Relaxed structures from a DFT study of these cases:
- Si on Ga's site with added H near the interface of Si3N4 on the polar faces of GaN
- Si on Ga's site near the interface of Si3N4 on the polar faces of GaN

They can include metastable forms and reference structures, such as a clean host or a free molecule. Learned potentials proposed many of the starting structures, and made any amorphous part.

A periodic cell (Ga74H22N146Si51), relaxed in r2SCAN:
293
Lattice="11.4786 0 0 -0.4415 11.4701 0 -0.2932 -0.2245 23.9293" pbc="T T T"
H 7.275 10.264 0.03
N 10.149 1.229 0.443
N 0.023 6.627 0.543
N 9.175 4.404 0.693
N 1.679 0.434 0.83
N 6.986 1.964 0.8
N 3.834 2.711 0.839
N 0.757 3.571 0.836
N 6.128 4.975 0.775
N 2.166 8.846 0.817
N 10.531 9.631 0.78
N 4.3 11.087 0.777
N 3.061 5.765 0.859
N 8.301 7.354 0.945
N 5.27 8.071 0.899
N 7.42 10.394 1.02
Ga 0.393 1.681 1.347
Ga 8.73 2.497 1.258
Ga 9.233 10.969 1.33
Ga 6.532 0.266 1.444
Ga 3.368 0.897 1.45
Ga 5.683 3.165 1.421
Ga 10.944 4.874 1.425
Ga 4.748 6.258 1.426
Ga 1.781 7.015 1.353
Ga 10.133 7.84 1.362
Ga 0.84 10.178 1.367
Ga 2.581 4.079 1.472
Ga 7.84 5.559 1.475
Ga 3.916 9.331 1.481
Ga 6.994 8.609 1.586
N 0.332 1.752 3.313
N 8.786 2.502 3.278
N 10.954 4.833 3.347
N 1.679 7.06 3.329
N 10.103 7.852 3.326
N 0.818 10.118 3.334
N 9.225 10.932 3.311
N 6.543 0.19 3.397
N 3.473 0.939 3.39
N 5.642 3.255 3.382
N 2.565 3.987 3.414
N 7.867 5.552 3.398
N 4.807 6.315 3.396
N 3.908 9.357 3.395
N 6.997 8.61 3.49
Ga 1.665 0.46 3.95
Ga 10.084 1.235 3.996
Ga 7.003 1.991 3.965
Ga 0.793 3.508 3.997
Ga 9.201 4.263 3.99
Ga 6.091 5.025 4.033
Ga 3.016 5.793 3.986
Ga -0.06 6.601 4.023
Ga 8.352 7.338 4.038
Ga 2.116 8.837 3.984
Ga 10.553 9.652 3.991
Ga 7.462 10.426 4.022
Ga 4.346 11.15 4.044
Ga 3.889 2.711 4.052
Ga 5.211 8.086 4.081
N 1.623 0.525 5.879
N 7 1.988 5.939
N 9.202 4.269 5.946
N 2.119 8.781 5.896
N 10.07 1.218 5.975
N 3.886 2.696 6.003
N 0.79 3.53 5.957
N 6.107 5.028 5.977
N 3.02 5.771 5.953
N -0.092 6.583 5.983
N 8.354 7.355 5.992
N 5.202 8.107 6.015
N 10.589 9.663 5.955
N 7.484 10.41 5.987
N 4.386 11.157 5.969
Ga 6.567 0.204 6.591
Ga 0.36 1.75 6.602
Ga 8.746 2.488 6.59
Ga 5.648 3.228 6.597
Ga 2.576 3.992 6.601
Ga 10.962 4.793 6.594
Ga 7.877 5.553 6.567
Ga 4.772 6.304 6.601
Ga 1.708 7.053 6.574
Ga 10.121 7.919 6.605
Ga 6.981 8.624 6.58
Ga 3.814 9.411 6.638
Ga 0.947 10.19 6.645
Ga 9.259 10.89 6.608
Ga 3.398 0.862 6.653
H 2.439 10.628 7.358
N 7.892 5.571 8.509
N 1.708 7.096 8.529
N 6.989 8.617 8.529
N 6.556 0.179 8.566
N 3.433 0.996 8.639
N 0.384 1.729 8.594
N 8.762 2.467 8.552
N 5.668 3.233 8.555
N 2.567 4.024 8.568
N 10.978 4.813 8.553
N 4.785 6.275 8.554
N 10.125 8.04 8.626
N 3.892 9.323 8.6
N 9.302 10.805 8.643
N 0.618 10.099 8.734
Ga 9.201 4.288 9.134
Ga -0.047 6.617 9.147
Ga 8.321 7.361 9.129
Ga 10.102 1.215 9.205
Ga 6.983 1.968 9.195
Ga 3.891 2.764 9.238
Ga 0.828 3.519 9.243
Ga 6.128 5.012 9.159
Ga 3.006 5.803 9.197
Ga 5.226 8.063 9.155
Ga 2.107 8.863 9.228
Ga 7.431 10.374 9.195
Ga 4.298 11.132 9.178
Ga 1.686 0.434 9.297
Si 10.51 9.667 9.292
N 8.328 7.363 11.039
N 10.056 1.234 11.142
N 9.189 4.332 11.057
N 6.135 4.976 11.114
N 2.995 5.798 11.147
N -0.066 6.625 11.061
N 5.24 8.032 11.093
N 10.507 9.711 11.137
N 4.261 11.087 11.122
N 6.984 1.952 11.166
N 3.888 2.761 11.197
N 0.818 3.521 11.246
N 2.137 8.82 11.186
N 7.406 10.384 11.158
N 1.698 0.424 11.289
Ga 6.455 0.15 11.72
Ga 8.761 2.559 11.703
Ga 10.951 4.858 11.658
Ga 7.859 5.611 11.722
Ga 4.788 6.24 11.712
Ga 10.074 7.873 11.71
Ga 6.983 8.575 11.711
Ga 5.661 3.213 11.789
Ga 1.671 7.04 11.824
Ga 3.928 9.274 11.751
Ga 9.093 10.998 11.843
Ga 3.483 0.964 11.871
Ga 0.339 1.714 11.872
Ga 2.595 4.052 11.934
Ga 0.936 10.097 11.985
H 0.18 1.522 13.405
H 3.77 1.117 13.456
N 6.092 -0.02 13.55
N 8.94 2.951 13.552
N 10.783 5.207 13.588
N 8.082 5.784 13.634
N 5.008 6.095 13.607
N 9.994 7.844 13.608
N 6.974 8.284 13.598
N 1.394 7.12 13.742
N 4.047 8.677 13.746
N 2.941 4.276 13.806
N 9.021 -0.02 13.92
N 5.572 3.128 13.875
N 1.538 9.805 13.947
H -0.022 4.547 14.012
H 6.542 3.376 14.103
Si 9.143 4.574 14.086
Si 8.396 7.429 14.146
H 4.255 9.614 14.125
Si 5.486 7.605 14.199
Si -0.228 6.845 14.261
Si 4.548 4.643 14.363
H 0.435 2.661 14.452
Si 2.373 8.332 14.481
H 9.319 10.958 14.475
Si 5.584 1.316 14.574
Si 6.953 11.162 14.615
Si 8.828 1.709 14.708
N 0.539 3.4 15.152
Si 0.879 10.594 15.248
N 7.25 1.361 15.271
Si 2.164 3.902 15.272
N 1.51 0.8 15.502
N 10.657 10.64 15.677
N 9.191 4.324 15.751
N 4.646 0.45 15.904
N 10.087 1.831 15.906
N 3.355 2.732 15.851
N 5.686 7.642 15.908
N 8.465 7.862 15.852
N 6.582 10.167 15.928
N -0.399 6.791 16.01
N 4.7 4.826 16.092
Si 10.602 3.455 16.175
N 2.795 8.039 16.168
Si -0.113 0.8 16.283
Si 3.009 1.17 16.28
H 9.033 5.114 16.364
N 1.942 5.252 16.399
Si 7.031 8.582 16.444
Si 9.796 7.583 16.901
Si 4.366 7.921 16.903
N 1.278 10.021 16.889
Si 5.264 10.858 16.921
Si 4.527 3.334 16.984
H 6.414 2.054 17.065
Si 3.437 5.387 17.207
Si 0.489 5.75 17.153
Si -0.373 10.194 17.299
N 4.239 9.571 17.53
N 11.063 4.207 17.613
Si 2.501 9.163 17.603
N 5.685 2.353 17.719
H 6.801 6.039 17.839
N 2.582 1.345 17.928
N 10.294 8.912 17.942
N -0.153 0.312 18.003
N 9.386 6.431 18.088
N 4.053 6.693 18.102
N 6.847 0.114 18.172
N 3.485 3.994 18.199
N 7.08 8.76 18.154
H 2.043 0.602 18.346
N 0.593 6.745 18.587
H 8.729 2.133 18.663
Si 7.916 5.984 18.798
Si 2.661 2.724 18.939
Si 7.365 10.355 18.882
N 9.636 2.2 19.119
Si 10.052 3.881 19.054
Si 5.905 1.269 19.153
N 8.346 4.42 19.338
N 2.096 8.846 19.335
Si 10.355 0.68 19.423
Si 10.556 6.507 19.374
N 8.971 10.668 19.504
Si 10.101 9.291 19.648
Si 6.494 8.119 19.722
Si 4.269 6.271 19.828
N 4.968 -0.07 19.95
Si 1.595 7.264 19.943
N 1.286 3.022 19.964
N 3.804 2.295 20.122
N 10.919 4.973 20.076
N 5.419 4.896 20.167
N 7.489 6.854 20.25
N 2.555 5.856 20.271
N 9.887 7.766 20.32
N 4.886 7.918 20.272
N 6.633 9.749 20.317
N 6.392 2.469 20.369
Si 7.108 4.032 20.442
N 2.133 0.316 20.509
Si 1.115 4.648 20.614
N -0.037 9.885 20.599
Si 1.709 10.06 20.585
Si 3.767 0.735 20.798
Si 4.887 3.363 20.759
Si 4.772 9.732 20.805
N 10.979 0.932 21.138
Si 1.121 1.594 21.058
H -0.397 10.697 21.117
Si 8.684 7.367 21.476
H 0.155 8.229 21.523
N 0.694 7.364 21.562
N 3.129 9.873 21.675
Si 7.249 10.092 21.919
N 8.352 0.283 22.146
N 7.356 4.295 22.18
N 0.764 4.828 22.321
N 8.194 8.743 22.323
N 4.511 3.633 22.417
N 9.536 6.022 22.365
N 5.521 10.142 22.403
H 7.554 0.819 22.507
N 4.071 0.935 22.473
Si 9.793 1.255 22.505
N 1.669 2.3 22.538
N 10.113 3.031 22.524
H 5.491 6.113 22.573
Si -0.174 6.235 22.652
Si 8.96 4.392 22.845
Si 3.423 2.402 23.05
Si 0.375 3.352 23.046
Si 5.781 4.715 22.955
Si 4.045 10.824 22.96
H 1.934 8.615 23.724
H 10.148 9.385 23.69
H 5.029 7.895 23.809
H 7.95 7.284 23.863

A periodic cell (Ga74H22N146Si51, charge +1, net moment 1 μB), relaxed in r2SCAN:
293
Lattice="11.4786 0 0 -0.4415 11.4701 0 -0.2932 -0.2245 23.9293" pbc="T T T"
H 7.163 10.281 0.014
N 10.154 1.231 0.438
N 0.031 6.632 0.536
N 9.173 4.408 0.674
N 10.531 9.625 0.747
N 6.976 1.962 0.786
N 3.837 2.717 0.828
N 0.754 3.566 0.842
N 6.127 4.981 0.761
N 2.168 8.852 0.812
N 4.299 11.087 0.777
N 1.675 0.438 0.909
N 3.056 5.785 0.854
N 8.295 7.355 0.923
N 5.259 8.079 0.894
N 7.394 10.395 0.992
Ga 8.719 2.506 1.215
Ga 10.126 7.834 1.332
Ga 0.831 10.16 1.345
Ga 9.212 10.955 1.257
Ga 6.522 0.272 1.445
Ga 3.39 0.907 1.433
Ga 0.383 1.687 1.353
Ga 5.686 3.175 1.4
Ga 2.59 4.092 1.436
Ga 10.935 4.89 1.393
Ga 4.751 6.262 1.407
Ga 1.779 7.029 1.359
Ga 7.838 5.561 1.454
Ga 3.911 9.336 1.488
Ga 6.991 8.61 1.561
N 8.766 2.52 3.239
N 9.203 10.909 3.25
N 10.946 4.854 3.316
N 10.095 7.844 3.302
N 0.807 10.086 3.328
N 6.534 0.193 3.404
N 3.498 0.948 3.388
N 0.342 1.744 3.408
N 5.644 3.262 3.366
N 2.586 4.008 3.383
N 7.868 5.55 3.38
N 4.812 6.316 3.383
N 1.688 7.082 3.355
N 3.901 9.361 3.414
N 6.995 8.606 3.469
Ga 1.724 0.395 3.877
Ga 10.004 1.21 3.891
Ga 0.81 3.586 3.912
Ga 10.52 9.639 3.943
Ga 6.994 1.998 3.955
Ga 3.898 2.733 4.025
Ga 9.2 4.269 3.972
Ga 6.097 5.028 4.019
Ga 3.028 5.808 3.979
Ga -0.062 6.613 4.014
Ga 8.347 7.331 4.017
Ga 2.119 8.849 4.021
Ga 7.448 10.416 4.002
Ga 5.221 8.079 4.056
Ga 4.35 11.149 4.058
N 1.703 0.418 5.915
N 10.024 1.189 5.896
N 6.998 1.983 5.933
N 0.811 3.552 5.9
N 9.214 4.263 5.931
N 10.525 9.644 5.915
Ga 0.346 1.728 5.967
N 3.889 2.732 5.984
N 6.113 5.026 5.966
N 3.017 5.796 5.95
N -0.077 6.585 5.978
N 8.347 7.341 5.973
N 5.216 8.092 5.995
N 2.115 8.877 5.985
N 7.459 10.406 5.971
N 4.339 11.156 6.007
Ga 6.559 0.205 6.601
Ga 3.443 0.958 6.629
Ga 8.747 2.491 6.584
Ga 5.666 3.238 6.597
Ga 2.578 4.017 6.608
Ga 10.965 4.789 6.597
Ga 7.882 5.544 6.564
Ga 4.782 6.293 6.601
Ga 1.712 7.076 6.594
Ga 10.101 7.886 6.595
Ga 6.993 8.615 6.575
Ga 3.887 9.368 6.616
Ga 0.784 10.139 6.615
Ga 9.221 10.882 6.602
H 0.625 1.702 7.898
N 8.78 2.46 8.541
N 7.903 5.563 8.505
N 4.794 6.28 8.549
N 1.719 7.079 8.539
N 6.991 8.619 8.521
N 6.574 0.177 8.568
N 3.421 0.93 8.595
N 5.664 3.223 8.552
N 2.573 4.006 8.57
N 10.996 4.802 8.553
N 10.144 8.042 8.604
N 3.865 9.355 8.56
N 9.33 10.807 8.623
N 0.679 10.112 8.657
N 0.425 1.725 8.895
Ga 9.213 4.284 9.145
Ga 8.326 7.358 9.131
Ga 5.222 8.075 9.148
Ga 6.994 1.969 9.203
Ga 3.893 2.731 9.239
Ga 6.135 5.01 9.166
Ga 3.027 5.792 9.209
Ga -0.043 6.613 9.155
Ga 2.124 8.831 9.246
Ga 7.45 10.367 9.206
Ga 4.334 11.127 9.193
Ga 10.066 1.196 9.254
Ga 0.854 3.586 9.341
Si 10.547 9.663 9.267
Ga 1.752 0.375 9.422
N 8.342 7.361 11.034
N 9.203 4.327 11.063
N 6.146 4.974 11.114
N -0.052 6.617 11.063
N 5.247 8.038 11.079
N 10.552 9.704 11.096
N 4.279 11.086 11.128
N 10.063 1.227 11.174
N 6.997 1.953 11.166
N 3.894 2.741 11.192
N 3.013 5.789 11.151
N 2.155 8.816 11.19
N 7.431 10.382 11.16
N 0.832 3.532 11.307
N 1.73 0.402 11.362
Ga 6.481 0.149 11.731
Ga 8.769 2.56 11.728
Ga 10.953 4.865 11.694
Ga 7.871 5.61 11.729
Ga 4.804 6.242 11.717
Ga 10.091 7.878 11.701
Ga 6.996 8.575 11.711
Ga 5.671 3.211 11.793
Ga 1.685 7.03 11.832
Ga 3.943 9.272 11.772
Ga 3.516 0.957 11.92
Ga 0.349 1.708 11.909
Ga 9.122 10.981 11.877
Ga 2.618 4.049 11.962
Ga 0.952 10.071 12.041
H 0.185 1.522 13.438
H 3.809 1.131 13.494
N 6.111 -0.014 13.556
N 8.944 2.957 13.57
N 10.789 5.213 13.609
N 8.095 5.79 13.639
N 5.025 6.097 13.608
N 10.01 7.852 13.6
N 6.987 8.285 13.594
N 1.409 7.116 13.745
N 2.965 4.277 13.818
N 4.064 8.674 13.753
N 9.032 -0.014 13.949
N 5.588 3.13 13.873
H -0.014 4.554 14.034
N 1.564 9.794 13.969
H 6.561 3.371 14.098
Si 9.148 4.58 14.106
Si 8.412 7.438 14.146
H 4.268 9.609 14.142
Si 5.505 7.604 14.206
Si -0.216 6.851 14.267
Si 4.572 4.645 14.372
H 0.45 2.664 14.459
Si 2.392 8.319 14.497
H 9.331 10.963 14.502
Si 5.594 1.317 14.584
Si 6.966 11.167 14.631
Si 8.837 1.712 14.728
N 0.555 3.406 15.157
N 7.257 1.366 15.287
Si 2.182 3.902 15.282
Si 0.899 10.592 15.261
N 1.528 0.8 15.503
N 10.676 10.639 15.682
N 9.203 4.327 15.769
N 8.484 7.87 15.85
N 4.658 0.444 15.911
N 10.104 1.834 15.916
N 3.374 2.731 15.856
N 5.704 7.639 15.913
N 6.591 10.164 15.934
N -0.382 6.799 16.014
N 4.721 4.825 16.099
Si 10.619 3.458 16.184
N 2.813 8.032 16.178
Si -0.096 0.801 16.286
Si 3.025 1.168 16.287
H 9.051 5.114 16.387
N 1.961 5.254 16.403
Si 7.047 8.582 16.448
Si 9.811 7.588 16.903
Si 4.385 7.918 16.911
N 1.297 10.022 16.899
Si 5.276 10.855 16.928
Si 4.545 3.332 16.99
H 6.429 2.051 17.068
Si 3.455 5.386 17.212
Si 0.507 5.753 17.155
Si -0.356 10.194 17.305
N 4.255 9.567 17.538
N 11.082 4.21 17.619
Si 2.518 9.161 17.61
N 5.701 2.349 17.724
H 6.815 6.039 17.838
N 2.593 1.344 17.932
N 10.31 8.913 17.947
N -0.136 0.312 18.006
N 9.401 6.432 18.087
N 4.072 6.691 18.109
N 6.862 0.11 18.176
N 3.501 3.993 18.204
N 7.097 8.757 18.158
H 2.053 0.601 18.348
N 0.61 6.746 18.59
H 8.746 2.137 18.654
Si 7.931 5.986 18.796
Si 2.672 2.723 18.939
Si 7.38 10.352 18.884
N 9.649 2.201 19.119
Si 10.067 3.882 19.056
Si 5.923 1.264 19.155
N 8.36 4.42 19.336
N 2.113 8.844 19.341
Si 10.366 0.68 19.417
Si 10.571 6.508 19.373
N 8.985 10.667 19.507
Si 6.508 8.117 19.724
Si 10.116 9.292 19.651
Si 4.282 6.27 19.832
Si 1.611 7.262 19.944
N 4.982 -0.073 19.954
N 1.298 3.021 19.967
N 3.81 2.294 20.128
N 10.933 4.975 20.08
N 5.433 4.895 20.168
N 2.569 5.853 20.275
N 7.503 6.852 20.251
N 9.904 7.765 20.32
N 4.9 7.917 20.278
N 6.646 9.747 20.32
N 6.403 2.466 20.37
Si 7.117 4.032 20.433
N 2.145 0.311 20.51
Si 1.13 4.648 20.614
N -0.024 9.882 20.607
Si 1.722 10.057 20.588
Si 3.779 0.732 20.795
Si 4.899 3.361 20.753
Si 4.786 9.728 20.804
N 10.991 0.932 21.132
Si 1.132 1.591 21.052
H -0.383 10.697 21.12
Si 8.698 7.368 21.471
H 0.17 8.228 21.523
N 0.71 7.363 21.563
N 3.142 9.869 21.68
Si 7.267 10.09 21.918
N 8.366 0.283 22.143
N 7.362 4.299 22.171
N 0.778 4.823 22.326
N 8.213 8.743 22.325
N 4.517 3.635 22.411
N 9.549 6.024 22.362
N 5.536 10.141 22.407
H 7.561 0.825 22.481
N 4.077 0.932 22.474
Si 9.805 1.259 22.483
N 1.671 2.289 22.543
N 10.119 3.032 22.517
H 5.494 6.122 22.563
Si -0.16 6.234 22.641
Si 8.966 4.397 22.826
Si 5.785 4.723 22.936
Si 3.43 2.403 23.035
Si 0.377 3.346 23.04
Si 4.054 10.82 22.954
H 1.948 8.608 23.72
H 10.158 9.364 23.655
H 7.942 7.288 23.841
H 5.007 7.91 23.803

A periodic cell (Ga74H22N146Si51, charge +1, net moment 1 μB), relaxed in r2SCAN:
293
Lattice="11.4786 0 0 -0.4415 11.4701 0 -0.2932 -0.2245 23.9293" pbc="T T T"
H 7.234 10.294 0.027
N 10.159 1.234 0.446
N 0.033 6.63 0.546
N 9.184 4.406 0.691
N 6.993 1.967 0.808
N 3.839 2.715 0.842
N 0.761 3.568 0.84
N 6.132 4.982 0.768
N 2.167 8.857 0.833
N 10.537 9.636 0.784
N 4.302 11.092 0.784
N 1.685 0.436 0.851
N 3.056 5.778 0.876
N 8.302 7.356 0.931
N 5.265 8.08 0.901
N 7.414 10.402 1.015
Ga 8.739 2.501 1.248
Ga 10.133 7.838 1.34
Ga 9.228 10.975 1.307
Ga 6.527 0.273 1.447
Ga 0.4 1.682 1.358
Ga 5.69 3.174 1.408
Ga 10.95 4.878 1.419
Ga 4.754 6.262 1.413
Ga 1.781 7.03 1.365
Ga 0.841 10.183 1.379
Ga 3.374 0.903 1.454
Ga 2.583 4.084 1.464
Ga 7.845 5.561 1.462
Ga 3.916 9.34 1.491
Ga 6.999 8.614 1.565
N 0.354 1.742 3.344
N 8.796 2.504 3.275
N 10.966 4.836 3.345
N 10.104 7.845 3.31
N 9.217 10.939 3.295
N 6.532 0.195 3.407
N 3.472 0.947 3.41
N 5.653 3.26 3.374
N 2.57 4.001 3.41
N 7.875 5.551 3.388
N 4.815 6.316 3.388
N 1.689 7.09 3.36
N 3.908 9.364 3.415
N 0.814 10.123 3.36
N 7.004 8.611 3.474
Ga 1.68 0.449 3.979
Ga 10.089 1.235 3.987
Ga 7.012 1.997 3.955
Ga 3.9 2.733 4.027
Ga 0.802 3.513 3.992
Ga 9.21 4.266 3.981
Ga 6.101 5.029 4.019
Ga 3.024 5.805 3.976
Ga -0.056 6.606 4.018
Ga 8.354 7.335 4.02
Ga 2.12 8.862 4.016
Ga 10.527 9.645 3.95
Ga 7.456 10.428 4.003
Ga 5.226 8.082 4.055
Ga 4.343 11.158 4.054
N 7.007 1.986 5.933
N 9.215 4.27 5.938
N 3.02 5.803 5.947
N 10.525 9.646 5.916
N 1.682 0.448 5.97
N 10.091 1.213 5.966
N 3.899 2.738 5.984
N 0.806 3.517 5.952
N 6.116 5.031 5.966
N -0.076 6.594 5.981
N 8.352 7.348 5.977
N 5.222 8.095 5.994
N 2.124 8.876 5.976
N 7.458 10.413 5.969
N 4.343 11.158 6.004
Ga 6.559 0.21 6.595
Ga 3.443 0.96 6.619
Ga 0.379 1.74 6.608
Ga 8.761 2.487 6.584
Ga 5.672 3.241 6.59
Ga 2.576 4.022 6.596
Ga 10.976 4.791 6.588
Ga 7.886 5.549 6.561
Ga 4.782 6.296 6.595
Ga 1.715 7.081 6.588
Ga 10.105 7.898 6.602
Ga 6.997 8.622 6.57
Ga 3.891 9.372 6.607
Ga 0.794 10.141 6.591
Ga 9.223 10.899 6.588
N 8.769 2.471 8.543
N 5.667 3.229 8.545
N 10.984 4.82 8.543
N 7.898 5.575 8.502
N 4.789 6.284 8.544
N 1.718 7.082 8.532
N 6.986 8.622 8.516
N 6.563 0.183 8.562
N 3.423 0.941 8.582
N 0.39 1.755 8.576
N 2.578 4.015 8.558
N 10.142 8.058 8.613
N 3.867 9.358 8.55
N 0.691 10.084 8.611
N 9.296 10.803 8.599
Ga 9.208 4.293 9.13
Ga -0.045 6.62 9.144
Ga 8.329 7.37 9.123
Ga 5.218 8.076 9.138
Ga 10.109 1.217 9.202
Ga 6.994 1.973 9.192
Ga 3.891 2.74 9.218
Ga 0.833 3.533 9.241
Ga 6.132 5.015 9.156
Ga 3.018 5.791 9.199
Ga 2.124 8.838 9.225
Ga 7.44 10.374 9.191
Ga 4.317 11.134 9.18
Ga 1.674 0.443 9.289
Si 10.549 9.705 9.26
H -0.484 11.371 10.131
N 8.333 7.364 11.028
N 9.196 4.336 11.05
N 6.139 4.977 11.106
N 3.005 5.794 11.142
N -0.055 6.618 11.054
N 5.241 8.04 11.07
N 10.532 9.689 11.122
N 7.419 10.385 11.149
N 4.275 11.087 11.113
N 10.05 1.244 11.151
N 6.988 1.956 11.157
N 3.893 2.748 11.171
N 0.826 3.519 11.24
N 2.149 8.82 11.173
N 1.723 0.421 11.289
Ga 6.469 0.154 11.719
Ga 8.756 2.572 11.707
Ga 10.958 4.855 11.661
Ga 7.864 5.613 11.72
Ga 4.796 6.245 11.708
Ga 10.081 7.855 11.703
Ga 6.989 8.576 11.703
Ga 5.663 3.213 11.78
Ga 1.68 7.035 11.821
Ga 3.938 9.276 11.757
Ga 3.502 0.962 11.881
Ga 0.349 1.718 11.878
Ga 2.606 4.046 11.93
Ga 9.095 11.001 11.859
Ga 0.965 10.091 12.008
H 0.201 1.507 13.406
N 6.106 -0.008 13.548
H 3.744 1.108 13.454
N 8.947 2.957 13.551
N 10.793 5.209 13.585
N 8.092 5.788 13.628
N 5.018 6.099 13.599
N 10.004 7.847 13.599
N 6.982 8.287 13.586
N 1.405 7.123 13.734
N 4.058 8.681 13.738
N 2.955 4.274 13.797
N 9.037 -0.023 13.915
N 5.584 3.128 13.865
N 1.551 9.807 13.944
H -0.013 4.55 14.014
H 6.556 3.379 14.084
Si 9.152 4.58 14.088
Si 8.405 7.434 14.142
H 4.264 9.616 14.126
Si 5.498 7.607 14.197
Si -0.217 6.847 14.259
Si 4.56 4.646 14.359
H 0.45 2.66 14.454
Si 2.385 8.329 14.482
H 9.335 10.958 14.477
Si 5.612 1.323 14.585
Si 6.967 11.161 14.614
Si 8.845 1.713 14.708
N 0.552 3.406 15.145
Si 0.892 10.597 15.247
N 7.271 1.362 15.273
Si 2.177 3.905 15.268
N 1.525 0.803 15.498
N 10.669 10.643 15.672
N 3.37 2.736 15.845
N 9.204 4.328 15.751
N 8.477 7.866 15.846
N 4.663 0.455 15.901
N 10.105 1.835 15.9
N 5.698 7.646 15.904
N 6.595 10.168 15.925
N -0.387 6.795 16.005
N 4.713 4.829 16.087
Si 10.617 3.459 16.174
N 2.808 8.04 16.163
Si -0.098 0.802 16.283
Si 3.023 1.174 16.278
H 9.043 5.112 16.369
N 1.956 5.257 16.392
Si 7.043 8.584 16.444
Si 9.807 7.585 16.898
Si 4.379 7.923 16.901
N 1.289 10.02 16.883
Si 5.277 10.86 16.922
Si 4.541 3.337 16.982
H 6.433 2.063 17.073
Si 0.503 5.753 17.15
Si 3.449 5.39 17.203
Si -0.363 10.194 17.295
N 4.25 9.574 17.525
N 11.078 4.209 17.611
Si 2.512 9.166 17.602
N 5.698 2.357 17.721
H 6.813 6.04 17.838
N 2.595 1.347 17.924
N 10.304 8.914 17.939
N -0.14 0.312 18
N 9.398 6.431 18.083
N 4.065 6.695 18.1
N 6.856 0.115 18.173
N 3.496 3.997 18.196
N 7.09 8.762 18.154
H 2.057 0.603 18.343
N 0.607 6.748 18.583
H 8.738 2.137 18.67
Si 7.929 5.986 18.796
Si 2.674 2.725 18.937
Si 7.376 10.357 18.883
N 9.65 2.202 19.115
Si 10.066 3.883 19.053
Si 5.915 1.27 19.155
N 8.36 4.422 19.338
N 2.109 8.849 19.333
Si 10.367 0.681 19.419
Si 10.569 6.509 19.37
N 8.983 10.669 19.502
Si 10.113 9.293 19.645
Si 6.506 8.12 19.722
Si 4.28 6.273 19.827
Si 1.607 7.266 19.94
N 4.98 -0.072 19.954
N 1.302 3.023 19.966
N 3.819 2.294 20.118
N 10.934 4.975 20.075
N 5.43 4.897 20.169
N 7.502 6.856 20.249
N 2.567 5.857 20.27
N 9.901 7.767 20.317
N 4.897 7.92 20.273
N 6.644 9.749 20.32
N 6.405 2.469 20.372
Si 7.119 4.034 20.439
N 2.145 0.317 20.509
Si 1.129 4.651 20.614
N -0.025 9.886 20.598
Si 1.72 10.061 20.585
Si 3.779 0.735 20.798
Si 4.899 3.363 20.758
Si 4.784 9.731 20.807
N 10.991 0.934 21.136
Si 1.132 1.595 21.056
H -0.386 10.697 21.116
Si 8.697 7.369 21.473
H 0.166 8.23 21.522
N 0.707 7.366 21.562
N 3.139 9.872 21.679
Si 7.264 10.091 21.92
N 8.366 0.283 22.148
N 7.365 4.3 22.179
N 0.778 4.827 22.324
N 8.21 8.743 22.326
N 4.518 3.634 22.417
N 9.55 6.025 22.367
N 5.533 10.142 22.409
H 7.562 0.826 22.486
N 4.079 0.936 22.476
Si 9.804 1.258 22.496
N 1.676 2.297 22.542
N 10.122 3.033 22.524
H 5.495 6.121 22.57
Si -0.16 6.236 22.647
Si 8.97 4.396 22.839
Si 5.788 4.722 22.944
Si 3.429 2.403 23.048
Si 0.382 3.351 23.044
Si 4.053 10.823 22.96
H 1.933 8.627 23.74
H 10.171 9.394 23.692
H 7.95 7.286 23.849
H 5.014 7.912 23.81
